We ran HSE06 on Sn3SiGe4 in Pmm2 (at 3 GPa) (remark: doubtful) and found that its calculated minimum direct band gap is 0.286 eV.

We ran PBE0+SOC on CaMgS₂O₈ in R3̄ and found that its calculated minimum direct band gap is 9.010 eV.

We ran r²SCANh on SnGeSi₆ in P4̄2m ((001)-plane biaxial strain: +2.4%, cell clamped out of plane) and found that its calculated minimum direct band gap is 0.842 eV.

We ran DD-RSH-CAM on Zn₂SSe in P3m1 (under biaxial strain of +0.5% in the (0001) plane) and found that its calculated minimum direct band gap is 3.129 eV.

We ran DD-RSH-CAM on CaC₂N₂Se₂ in C2/c and found that its calculated minimum direct band gap is 5.324 eV.

We ran GW (G0W0@r²SCAN) on Ag₂Ga₂SeSTe₂ in C2 (under biaxial strain of -0.5% in the (001) plane) and found that its calculated minimum direct band gap is 1.504 eV.

When AgLiHgSiS₄ in I4̄ (lattice fixed to that of AgLiHgSiSe₄) is calculated with HSE06, the calculated minimum direct band gap is 1.991 eV.

We ran PBE0-1/3 on Sc₂BiSbO₈ in Cmmm and found that its calculated minimum direct band gap is 3.558 eV.